Calculated properties

- 2H-MoS2 in P63/mmc, Fe on Mo's site: HSE06 (remark: a charge may not be stable; this method missed its lab check on levels) full width at half maximum of the emission band at room temperature for hole capture at charge -1 0.23 eV
- EtCp adsorbed on Al-terminated RuAl(100): rev-vdW-DF2 (remark: this method missed its lab check) energy of formation from CH$_{4}$(g) and H$_{2}$(g) 5.76 eV
- gaseous TeH(NMe2), name: (dimethylamido)hydridotellurium: CCSD(T)//ωB97X-D3(BJ) (remark: not checked against measurements) first vertical ionization energy 8.38 eV, adiabatic ionization energy 7.55 eV, AEA to a weakly bound anionic complex of fragments 0.60 eV, anion vertical detachment energy (anion consists of loosely bound fragments) 2.32 eV
- W in Im-3m, N migration by the interstitial mechanism: r2SCAN+rVV10 + harmonic transition-state theory on rescaled r2SCAN geometries and vibrations (remark: the same calculation in r2SCAN missed its lab check on diffusivities) log₁₀ D (D in m²/s) at 100 °C -18.7, log₁₀ D (D in m²/s) at 400 °C -13.4, log₁₀ D (D in m²/s) at 800 °C -11.0, effective activation energy of diffusivity, −k$_{B}$ d(ln D)/d(1/T), at 400 °C 0.87 eV, log₁₀[D₀/(m² s⁻¹)] at 400 °C -6.9
- the gas-phase dissociation ZnBrI → ZnI + Br: B2GP-PLYP-D3(BJ)//ωB97X-D3(BJ) (remark: not checked against measurements) bond dissociation energy (BDE) at 0 K 3.74 eV
- reaction Mo(C2H4)(CO)3(g) → Mo(CO)3(g) + C2H4(g): B2GP-PLYP-D3(BJ)//ωB97X-D3(BJ) (remark: not checked against measurements) bond dissociation energy (BDE) at 0 K 1.34 eV
- S_Si substitutional defect at the (114) symmetric [1-10]-tilt grain boundary in C11b MoSi$_{2}$, Γ = 1/0.81 atoms/nm²: PBEsol (remark: not checked against measurements; the fracture surfaces are metastable) free-surface minus interface segregation energy per solute atom (Rice-Wang, negative = embrittling), with the most stable site on either fracture surface -1.62 eV
- amorphous InGaZnO4 of low density (5.53 g/cm³), Zn atom (bonded to 4 O; 2.43 Å from the defect) at interstitial H (charge +1; as a hydroxyl; nearest metals Zn at 2.4 Å, Ga at 2.5 Å, Ga at 2.5 Å, In at 2.6 Å and In at 3.0 Å): HSE06 on r2SCAN geometries (remark: such values missed their lab check; a learned potential made the glass) ⁶⁷Zn quadrupole coupling C_Q (eQV_zz/h) -27.3 MHz
- reaction Mo((CH3)3CN)2(N(CH3)2)2* → Mo((CH3)3CN)2(CH3NCH2)(N(CH3)2)* + H* on Mo/N-terminated β-Mo2N(001): rev-vdW-DF2 (remark: this method puts whole depositions too far uphill; the program warned about an electronic state) reaction energy relative to isolated adsorbed species, without coadsorbate interactions -0.10 eV
- the aqueous cleavage of the Si-O bond of Si(CH3)3-OSiH3 (a cluster model of a low-k organosilicate) by two HF, 3 further explicit waters, etchant at 1 mol/L, its parts already together, direct path with no adduct: B3LYP-D4/C-PCM (remark: this method missed its lab check) Gibbs free energy increase at 25 °C between the two points that define the ωB97M-V barrier 101.8 kJ/mol
- the gas-phase dissociation MoCp2(OH) → MoCp(OH) + Cp: ωB97M-V//ωB97X-D3(BJ) (remark: not checked against measurements) bond dissociation energy (BDE) at 0 K 3.22 eV
- amorphous In-Ga-Zn-O (In:Ga:Zn = 1:1:2), O atom (neighbours Ga at 1.83 Å (which has 4 O), Ga at 1.90 Å (4 O), Zn at 1.92 Å (3 O); 2.69 Å from the defect) at an O vacancy holding two H (charge +1; as two H on metals; the missing O was bonded to 1 Ga and 2 Zn; nearest metals Ga at 1.9 Å, Zn at 2.0 Å, Zn at 2.2 Å, Zn at 3.2 Å and Ga at 3.3 Å): HSE06 on r2SCAN geometries (remark: a learned potential made the glass; the structure isn't a minimum in HSE06; this form is never the stable one in HSE06) s-like net spin within the atom's PAW radius 0.001 electrons, p contribution to the atom's net spin in its projector augmented-wave (PAW) sphere 0.067 electrons